{"compound": "BiP₂O₇", "space_group": "P2₁, #4", "method": "r²SCAN", "resistivity times mean free path along worst axis [×10⁻¹⁶ Ω m²]": 477}
{"compound": "Sr₃CrTa₂O₉", "space_group": "P3̄m1, #164", "method": "r²SCAN+U", "resistivity times mean free path along worst axis [×10⁻¹⁶ Ω m²]": 40.1, "spin polarisation of current [%]": -100}
{"compound": "Mg₅Ag₆", "space_group": "Immm, #71", "method": "r²SCAN", "resistivity times mean free path along worst axis [×10⁻¹⁶ Ω m²]": 13.2}
{"compound": "MgTi₃N₄", "space_group": "Cmmm, #65", "method": "r²SCAN", "resistivity times mean free path along worst axis [×10⁻¹⁶ Ω m²]": 11.4}